* (2×1)-reconstructed Si$_{0.5}$Ge$_{0.5}$(100) surface with one H bonded to each dimer atom and 0.8 HCl per nm² added afterward, recoil ejection of SiH2 from the surface, kick along the outward normal to the group SiH2 as a whole, which has 2 Si-Si bonds to the surface and whose Si lies 1.84 Å below the highest atom, 1.22 nm² cell at 0 K, one trajectory after a recoil of 6.202 eV: r2SCAN molecular dynamics net restoring force F acting on the recoiling SiH$_{2}$ at 153.81 fs 0.06 eV/Å, net restoring force F acting on the recoiling SiH$_{2}$ at 197.81 fs 0.03 eV/Å